Simulation summary

1. gas-phase ion-pair dissociation e⁻ + SF$_{4}$Cl → SF$_{4}$⁺ + Cl⁻ + e⁻: PBE0-D3(BJ)//ωB97X-D3(BJ) (remark: not checked against measurements) 0 K thermochemical threshold energy 8.45 eV
2. gas-phase dissociative ionization e⁻ + InCl2(Me-amd) → InCl(Me-amd) + Cl⁺ + 2 e⁻, Me-amd: N,N'-dimethylacetamidinato: ωB97M-V//ωB97X-D3(BJ) (remark: not checked against measurements) 0 K thermochemical threshold energy 17.06 eV
3. the gas-phase dissociative ionization e⁻ + WOF4 → WF4⁺ + O + 2 e⁻: ωB97M-V//ωB97X-D3(BJ) (remark: not checked against measurements) 0 K thermochemical threshold energy 15.94 eV
4. the gas-phase dissociative electron attachment e⁻ + AlCl2(OEt) → AlCl2⁻ + OEt: ωB97M-V//ωB97X-D3(BJ) (remark: not checked against measurements; a structure keeps a stray imaginary mode) 0 K thermochemical threshold energy 2.41 eV
5. the gas-phase dissociative electron attachment e⁻ + PH2(tBu) → PH2⁻ + tBu: PBE0-D3(BJ)//ωB97X-D3(BJ) (remark: not checked against measurements) 0 K thermochemical threshold energy 1.46 eV
6. gas-phase dissociative ionization e⁻ + SiH2(tBu) → SiH2⁺ + tBu + 2 e⁻: ωB97M-V//ωB97X-D3(BJ) (remark: not checked against measurements) 0 K thermochemical threshold energy 11.27 eV
7. formation of H⁻ and neutral SnH(thf) by DEA to SnH$_{2}$(thf) in the gas phase, thf: tetrahydrofuran: r2SCAN-D4//ωB97X-D3(BJ) (remark: not checked against measurements) 0 K thermochemical threshold energy 2.02 eV
8. gas-phase dissociative electron attachment e⁻ + GaCl3(NMe3) → GaCl2(NMe3)⁻ + Cl: PBE0-D3(BJ)//ωB97X-D3(BJ) (remark: not checked against measurements) 0 K thermochemical threshold energy 2.32 eV
9. fragmentation of a free CaS molecule into atomic calcium and the S⁻ anion upon electron capture: r2SCAN-D4//ωB97X-D3(BJ) (remark: not checked against measurements) 0 K thermochemical threshold energy 1.82 eV
10. dissociative ionization of gaseous SiF(NCO) into Si(NCO) + F⁺ + 2 e⁻ by electron impact: CCSD(T)//ωB97X-D3(BJ) (remark: not checked against measurements) 0 K thermochemical threshold energy 23.68 eV
11. loss of I⁻ from CHClI$_{2}$ on gas-phase electron attachment to leave neutral CHClI: PBE0-D3(BJ)//ωB97X-D3(BJ) (remark: not checked against measurements) 0 K thermochemical threshold energy -1.14 eV
12. gas-phase dissociative ionization e⁻ + GaCl(OMe) → GaCl⁺ + OCH3 + 2 e⁻: r2SCAN-D4//ωB97X-D3(BJ) (remark: not checked against measurements) 0 K thermochemical threshold energy 11.34 eV